Q: What does CCSD(T)//PBE0-D3(BJ) give for the gas-phase reaction ZnCl(OiPr) → ZnHCl + Me2CO (remark: not checked against measurements)?
A: The ΔH^‡(298 K), single step is 130.6 kJ/mol.

Q: What does PW6B95-D3(BJ)//ωB97X-D3(BJ) give for the gas-phase reaction Si(CH3)3(NHSi(CH3)3) + SiH(OSiH3)3 → SiH(CH3)3 + Si(CH3)3(NHSi(OSiH3)3) (second reactant: a molecular model of a hydride; surface modeled: silica) (remark: not checked against measurements)?
A: The Δ‡H at 298 K (singlet PES, referenced to separated reactants) is 112.0 kJ/mol.

Q: What does CCSD(T)//ωB97X-D3(BJ) give for the gas-phase abstraction Al(CH3)2Cl + H → Al(CH3)2 + HCl (remark: the same calculation in ωB97M-V missed its lab check on activation energies; the saddle lies below the separated products)?
A: The Δ‡H at 298 K (doublet PES, referenced to separated reactants) is 74.8 kJ/mol.

Task: estimate the CCSD(T)//PBE0-D3(BJ) result for the gas-phase reaction BMe2(OEt) → BMe2(OH) + C2H4 (remark: not checked against measurements).
Answer: ΔH^‡(298 K), single step 271.1 kJ/mol

Task: estimate the ωB97M(2)//PBE0-D3(BJ) result for the gas-phase reaction GeH3(iPr) → GeH2 + C3H8 (remark: the same calculation in ωB97M-V missed its lab check).
Answer: ΔH^‡(298 K), single step 254.2 kJ/mol

Task: estimate the PBE0-D3(BJ)//ωB97X-D3(BJ) result for the gas-phase reaction HfCl4 + SiF(OH)(OSiH3)2 → Hf(OSiF(OSiH3)2)Cl3 + HCl (second reactant: a molecular model of a silanol beside a fluoride; surface modeled: silica) (remark: not checked against measurements; the saddle lies below the separated products; another of the model's groups binds in the highest saddle, which may lie too low).
Answer: Δ‡H at 298 K (singlet PES, referenced to separated reactants) -14.0 kJ/mol

Task: estimate the PBE0-D3(BJ)//ωB97M-V result for the gas-phase reaction Te(OtBu)2 + H2O → Te(OH)(OtBu) + tBuOH (remark: not checked against measurements; the barrier from the reactants' complex may be much higher).
Answer: single-step enthalpy of the transition state relative to separated reactants at 298 K 52.2 kJ/mol

Q: What does ωB97M-V//PBE0-D3(BJ) give for the gas-phase reaction Ir(EtCp)(chd) → Ir(CH3)(chd) + cyclo[C(CH2)CHCHCHCH] (chd: 1,3-cyclohexadiene) (remark: this method missed its lab check on main-group barriers; the saddle lies below the separated products; unsure, as CCSD(T) disagrees)?
A: The ΔH‡_298 (single step) is 337.8 kJ/mol.

Task: estimate the r2SCAN+rVV10//PBE0-D3(BJ) result for the gas-phase reaction AlH2(CH3) → Al(CH3) + H2 (remark: the same calculation in ωB97M-V missed its lab check on main-group barriers).
Answer: ΔH‡_298 (single step) 262.1 kJ/mol

Task: estimate the ωB97M-V//ωB97X-D3(BJ) result for gas-phase ligand exchange between WF6 and SiH2Cl2 to form WHF5 and SiHCl2F (remark: not checked against measurements).
Answer: Δ‡H at 298 K (singlet PES, referenced to separated reactants) 103.8 kJ/mol

Q: What does ωB97M-V//ωB97X-D3(BJ) give for the gas-phase ligand exchange Ti(N(CH3)2)4 + Si2H6 → TiH(N(CH3)2)3 + CH3N(CH3)SiH2SiH3 (remark: not checked against measurements; the saddle lies below the separated products)?
A: The Δ‡H at 298 K (singlet PES, referenced to separated reactants) is 42.2 kJ/mol.

Task: estimate the r2SCAN-D4//PBE0-D3(BJ) result for the gas-phase reaction SiCl4 + H2O → SiCl3(OH) + HCl (remark: not checked against measurements; the barrier from the reactants' complex may be much higher).
Answer: single-step enthalpy of the transition state relative to separated reactants at 298 K 76.5 kJ/mol